Simulation summary

PBEsol + non-self-consistent spin-orbit coupling on rescaled r2SCAN geometries predicts that a free-standing 1.1 nm thick (100) film of CoSi (P213) (20 atomic layers, both faces Co/Si-terminated and cut 0.87 Å above the next Co/Si layer, with 5.2 F atoms/nm² adsorbed in an ordered layer on the top face, 300 K, current along the more conductive in-plane <100> axis) (remark: not checked against measurements; functionals differ widely on its moments) has a ballistic Landauer conductance per width of 3.40 G₀/nm, a G_ballistic/A of 0.240 ×10¹⁵ S/m², a per-area ballistic conductance ratio (G/A)/(G/A)_bulk of 3.23, a σ/σ_bulk (same constant τ) of 2.12 and a fraction of the adsorbate-free film's ballistic conductance along the same lattice direction of 0.681.

r2SCAN+rVV10 predicts that H2O adsorbed on a full inhibitor layer of hexafluoroacetylacetone (enol) (bound by Hhfac + NH2* → C5HO2F6* + NH3; 1.7 per nm²) on amorphous Si3N4 with 4.3 NH2 and 4.3 NH per 100 Å² of surface (1.16 nm² of surface per supercell) (remark: this method missed its lab check on layers' densities and losses; one patch of a glass that a learned potential made; the slab has a lower form) has a molecular adsorption energy (negative if bound) of -0.37 eV.

PBEsol ΔSCF on r2SCAN+rVV10 geometries gives a C atom (bonded to 2 C and S, and to W of the surface) of intact adsorbed PhSH on bare W(110) (coverage 0.88 per nm²) (remark: not checked against measurements; at best metastable, as a reacted form is lower) a core-level C 1s binding-energy shift (relative to C bonded to 2 C and S in gaseous PhSH, after adding the adsorbate-free surface's work function) of -1.48 eV.

r2SCAN + dilute-defect thermodynamics gives an aluminum interstitial (Al_i) in cubic rhodium aluminide (Pm-3m) (remark: not checked against measurements; a host atom left its site as it relaxed; may not be converged with the cell's size) an effective E_f of the defect in stoichiometric material at low T of 8.21 eV.

r2SCAN-D4//ωB97X-D3(BJ) predicts that the reaction IrH2Cl2(g) → IrHCl2(g) + H(g) (remark: not checked against measurements) has a bond dissociation energy at 0 K of 2.74 eV.

harmonic transition-state theory on r2SCAN+rVV10//rev-vdW-DF2 gives the reaction Al(C2H5)2(Cp)* → Al(C2H5)2* + (Cp)* on Al/Ni-terminated NiAl(110) (remark: the same calculation in rev-vdW-DF2 missed its lab check on barriers; no saddle was found on the path) a log10(k_1/s⁻¹), forward step, T = 200 °C of 11.0, a log10(k_1/s⁻¹), forward step, T = 300 °C of 11.5, a log10(k_1/s⁻¹), forward step, T = 400 °C of 11.9, a 300 °C reverse rate constant per site at unit coverages, log10(k/s⁻¹) of 8.0 and a log10 of the reactive sticking probability at 300 °C of 0.0.

ωB97M-V/SMD//B3LYP-D4 gives the first intermediate in the aqueous cleavage of the Si-O bond of SiF3-OSi(OH)3 (a cluster model of SiO2) by water (helped by NH4⁺) (3 further explicit waters, etchant at 1 mol/L, associative path; at this point: adduct) a Wiberg bond order between the central Si and the leaving O of 0.69, an IAO charge on the central Si atom of 2.05 e and a charge of the departing O atom in the intrinsic atomic orbital basis of -1.02 e.

HSE06 on r2SCAN+rVV10 geometries gives polar orthorhombic (Pca21) Hf0.5Zr0.5O2 ((111) film at -2% biaxial strain, one quasi-random Hf16Zr16O64 cell, lowest unconstrained path found for polarization reversal in 32 formula units) (remark: not checked against measurements) a ΔE_sw (switching barrier) of 29.2 meV per formula unit.

r2SCAN-D4//PBE0-D3(BJ) predicts that the gas-phase reaction Al(CH3O)(CH3)2 → Al(CH3O)(CH3) + CH3 (remark: not checked against measurements) has a molar reaction enthalpy at 298 K of 319.3 kJ mol⁻¹.

DFT-r2SCAN gives a substitutional tantalum impurity at the aluminum site (Ta_Al) in zinc blende aluminum monophosphide (F-43m) (remark: the spin is unsure) a number of unpaired electrons in the +2 charge state of 0.0, a number of unpaired electrons in the +1 charge state of 1, a number of unpaired electrons in the 0 charge state of 2, a Ta local moment for q = +1 (PAW sphere) of 0.62 μ_B and a Ta local moment for q = 0 (PAW sphere) of 1.14 μ_B.

DFT-r2SCAN predicts that an O atom (bonded to 1 In and 2 Ga; 3.53 Å from the defect) at interstitial H (charge +1; as a hydroxyl; nearest metals Ga at 2.3 Å, In at 2.5 Å, Ga at 2.5 Å, Zn at 2.6 Å and Ga at 2.7 Å) in amorphous InGaZnO4 (cooled at 270 K/ps) (remark: such values missed their lab check; a learned potential made the glass) has a ¹⁷O NMR quadrupolar coupling parameter C_Q of 5.71 MHz and an EFG asymmetry parameter η of 0.25.

ωB97X-D3(BJ) predicts that gaseous NiHF⁻ (doublet, anion of: fluorohydridonickel) has a harmonic normal-mode frequency no. 1 of 3 counted from the lowest of 369 cm^-1, a harmonic normal-mode frequency no. 2 of 3 counted from the lowest of 494 cm^-1 and a harmonic normal-mode frequency no. 3 of 3 counted from the lowest of 1626 cm^-1.

CCSD(T)//PBE0-D3(BJ) predicts that the gas-phase reaction Al2H2(CH3)4 → 2 AlH(CH3)2 (remark: not checked against measurements) has a ΔH_298 of dissociation of 144.8 kJ mol⁻¹.

RPBE//r2SCAN+rVV10 predicts that the etch step (*GeCl)(*Si)2SiCl + HCl(g) → (*Si)2SiCl2 + *GeHCl (HCl breaking the Si-Ge dimer bond) on (2×1)-reconstructed Si0.5Ge0.5(100) surface with each dimer atom terminated by one chlorine atom (attack on the 2.47 Å bond of Si, initial distances to Cl, Si, Si and Ge of 2.05, 2.34, 2.36 and 2.47 Å respectively, 1.22 nm² slab cell) (remark: r2SCAN+rVV10 missed its lab check on barriers; one random arrangement of the alloy) has an activation barrier relative to the adsorbed reactants of 2.21 eV, a transition-state energy relative to the separated reactants of 2.25 eV, an E_a (reverse) of 1.43 eV and a largest energy rise from any state to a later one on the reaction profile (overall barrier) of 2.25 eV.

ωB97M-V//ωB97X-D3(BJ) predicts that the gas-phase dissociation AlMeCl2⁻ → AlMeCl⁻ + Cl (remark: not checked against measurements) has a dissociation energy at 0 K of 4.28 eV.

DD-RSH-CAM gives a substitutional hydrogen impurity at the nitrogen site (H_N) in orthorhombic tritantalum pentanitride (Cmcm) (8f site, 3-fold Ta coordination, ⟨d⟩ = 2.01 Å) a shortest H–Ta separation, defect charge +2 of 2.10 angstrom and a H displacement from the ideal lattice site, charge state +2 of 0.10 angstrom.

DFT-r2SCAN predicts that interstitial H near the SiO2/Si(111) interface (1.2 Å from interface 2 in a-SiO2, bonded to 1 O for q = +1 and to 1 Si for q = -1) (remark: one site in one model; shallow levels aren't counted; a stable charge may be missing) has a stable charge state q for E_F = E_V (Si) of 1 e and a q at E_F = E_CBM of Si of -1 e.

harmonic transition-state theory on RPBE//rev-vdW-DF2 predicts that decomposition of adsorbed CHCO to adsorbed CH and adsorbed CO on the Mo(321) surface (remark: the saddle has no imaginary mode on a rigid slab) has a log10(k_1/s⁻¹), forward step, T = 200 °C of 5.2, a log10(k_1/s⁻¹), forward step, T = 300 °C of 6.7, a log10(k_1/s⁻¹), forward step, T = 400 °C of 7.7 and a 300 °C reverse rate constant per site at unit coverages, log10(k/s⁻¹) of 4.5.

ωB97M-V//r2SCAN+rVV10 with a CCSD(T) cluster correction predicts that the reaction O-H* + SiH4 → O-SiH3* + H2 (first ligand exchange) on a-SiO2 with 4.1 OH/nm² (slab model with a 1.45 nm² lateral cell) (remark: r2SCAN+rVV10 missed its lab check on barriers; one patch of a glass that a learned potential made) has an activation barrier relative to the adsorbed state of 1.87 eV, a transition-state energy relative to the separated reactants of 1.51 eV, a reverse reaction barrier relative to the adsorbed product state of 2.42 eV and an overall energy barrier including desorption (largest rise from any state to a later one) of 1.87 eV.

a collision-limit estimate on CCSD(T)//PBE0-D3(BJ) predicts that the gas-phase reaction AuMe(NH3) → AuMe + NH3 (remark: not checked against measurements) has a log10 of an upper bound on the high-pressure rate constant in s⁻¹ at 200 °C of 4.0, a log10 of an upper bound on the high-pressure rate constant in s⁻¹ at 300 °C of 6.3 and a log10 of an upper bound on the high-pressure rate constant in s⁻¹ at 400 °C of 7.9.

optB88-vdW//rev-vdW-DF2 predicts that AlCl/Ir(111) (slab area 1.03 × 10⁻¹⁴ cm² per cell) (remark: not checked against measurements) has a mean adsorption energy (per adsorbate, negative for favorable adsorption) at a surface density of 1.0 nm⁻² of -3.51 eV, a mean adsorption energy (per adsorbate, negative for favorable adsorption) at a surface density of 7.8 nm⁻² of -3.64 eV, a mean adsorption energy (per adsorbate, negative for favorable adsorption) at a surface density of 8.7 nm⁻² of -3.46 eV, a mean adsorption energy (per adsorbate, negative for favorable adsorption) at a surface density of 9.7 nm⁻² of -3.33 eV and a mean adsorption energy (per adsorbate, negative for favorable adsorption) at a surface density of 10.7 nm⁻² of -3.14 eV.

transition-state theory with Eckart tunneling on CCSD(T)//ωB97X-D3(BJ) (ωB97X-V for some structures) gives the reaction WOCl4(g) + SiH4(g) → WO(SiH3)Cl3(g) + HCl(g) (remark: not checked against measurements; its basis overbinds saddles with such heavy atoms, so the barrier is probably too low) a log10 of the high-pressure-limit rate constant (cm³ molecule⁻¹ s⁻¹) at 100 °C of -31.3, a log10 of the high-pressure-limit rate constant (cm³ molecule⁻¹ s⁻¹) at 200 °C of -27.4, a log10 of the high-pressure-limit rate constant (cm³ molecule⁻¹ s⁻¹) at 300 °C of -24.8 and a log10 of the high-pressure-limit rate constant (cm³ molecule⁻¹ s⁻¹) at 400 °C of -22.9.

scalar-relativistic PBE0 predicts that an isolated pair of neutral Ar and Tl atoms (lowest electronic state found, classical scattering by the repulsive part of the potential, by centre-of-mass energy) (remark: not checked against measurements) has a σ_m at 100 eV of 4.77 Å², a σ_m at 300 eV of 2.87 Å², a σ_m at 1000 eV of 1.54 Å² and a σ_m at 3000 eV of 0.792 Å².

B2GP-PLYP-D3(BJ)//ωB97X-D3(BJ) gives gaseous BHEt (name: ethylhydridoboron) (remark: not checked against measurements; a ground state's spin is unsure) an AEA of 0.03 eV and a vertical detachment energy of the anion of 0.28 eV.